SrTbAuTe3 [Cmcm] by r2SCAN+rVV10 -> occupation n_5d per Tb atom 2.0, occupation n_5d per Au atom 9.8, centroid of the occupied Au 5d PDOS (E_VBM = 0) -4.43 eV, occupation n_5s per Te atom 1.8, centroid of the occupied Te 5s PDOS (E_VBM = 0) -11.35 eV, occupation n_5p per Te atom 4.8
NpAl4 [Imma] by r2SCAN meta-GGA -> volume per atom 19.0 Å³/atom
Th4P3S [R-3m] by r2SCAN meta-GGA -> volume per atom 24.8 Å³/atom
SrMg10Ag2 [Fmmm] by r2SCAN meta-GGA -> occupation n_4d per Ag atom 9.9, Ag 4d-band center vs. EF (occupied states) -5.20 eV
Zr4CuAg [P4/mmm] by r2SCAN meta-GGA -> average atomic basin volume of zirconium from Bader analysis 18.9 Å3, average atomic basin volume of copper from Bader analysis 19.9 Å3, average atomic basin volume of silver from Bader analysis 24.0 Å3
ScCo4Sn4Ge2 [I-42m] by r2SCAN meta-GGA -> shear modulus 60.7 GPa, Young's modulus (Y) 157 GPa, Poisson's ratio σ 0.29, density ρ 8.04 g cm⁻³, bulk modulus B 125 GPa, universal elastic anisotropy index 0.63
La4AuIn12 [Im-3m], 197Au Mössbauer resonance by r2SCAN meta-GGA -> Au quadrupole splitting 0.00 mm/s
Sc4Ni2PdCu [R-3m] by r2SCAN meta-GGA -> reflection dip wavelength λ_dip 430 nm, reflectance at the local minimum of the reflection spectrum 32 %
MgZrRhPd [F-43m] by r2SCAN meta-GGA -> unscreened intraband plasma energy 5.27 eV, energy of the lowest-lying plasmon 12.89 eV, solar energy absorption of an opaque layer 41 %, light transmittance τv of a 10 nm layer 36 %, avg. Im ε_inter for λ from 800 to 2500 nm 33
La6As5 [C2/m] by r2SCAN+rVV10 -> bulk modulus B0 58 GPa
hexagonal V5Si3 by r2SCAN meta-GGA -> orbital-resolved DOS at EF for V 3d (eV⁻¹ per V atom) 0.81, orbital-resolved DOS at EF for Si 3p (eV⁻¹ per Si atom) 0.047
K3Eu(BO3)2 [Pnnm] by r2SCAN meta-GGA -> VB effective density of states at 300 K 8e+19 per cm³, energy offset ΔE to the next same-spin valence band 0.00 eV, separation of the valence-band edges of the two spin channels 0.17 eV